Computed values

According to r2SCAN+rVV10, orthorhombic ZnAl2GeSb4 (P2221) has a volume of 28.6 Å³ per atom. According to r²SCAN, monoclinic Li3Mn3Sn2 (C2/m) has a volume of 17.0 Å³ per atom. According to r²SCAN, tetragonal ScAu3 (I4/mmm) has a volume of 18.0 Å³ per atom. According to r²SCAN, rhombohedral ScHf2VMo2C6 (R-3m) has a volume of 11.0 Å³ per atom. According to r2SCAN+U, CaCoTi2O6 (P42/nmc) has a volume of 10.5 Å³ per atom. According to r2SCAN+U, LiCuO2 (R-3m) has a volume of 8.5 Å³ per atom. At the r2SCAN+rVV10 level, YCu (Pm-3m) shows a volume of 20.5 Å³ per atom. At the r2SCAN+rVV10 level, orthorhombic NaSbTeO6 (Pnn2) shows a volume of 12.5 Å³ per atom. At the r2SCAN+U level, orthorhombic AlVWO6 (Pbcn) shows a volume of 10.0 Å³ per atom. According to r²SCAN, Sr7LaTa6V2O24 (R32) has a volume of 12.9 Å³ per atom. According to r2SCANh, monoclinic copper metavanadate (P21/c) has a volume of 9.9 Å³ per atom. At the r²SCAN level, NaLiAu4 (F-43m) shows a volume of 19.6 Å³ per atom.